Computed values

We ran r2SCAN meta-GGA on Ag3HgVO4 (space group P1) and found that its E_form is -1.2 eV/atom.